Formula & System & Method & Number of unpaired electrons (n$_{α}$ − n$_{β}$) at r = 0.7 Å & Number of unpaired electrons (n$_{α}$ − n$_{β}$) at r = 0.8 Å & Number of unpaired electrons (n$_{α}$ − n$_{β}$) at r = 0.9 Å & Number of unpaired electrons (n$_{α}$ − n$_{β}$) at r = 1 Å & Number of unpaired electrons (n$_{α}$ − n$_{β}$) at r = 1.1 Å & Number of unpaired electrons (n$_{α}$ − n$_{β}$) at r = 1.2 Å \\
\hline
isolated neutral Ar–I atom pair & lowest electronic state found, spin-unrestricted & scalar-relativistic r2SCAN & 3 & 3 & 1 & 1 & 1 & 1 \\